Simulation summary

When Nb2SiSb3 (space group P-4m2) is calculated with r2SCAN meta-GGA, the volume is 20 Å^3/atom.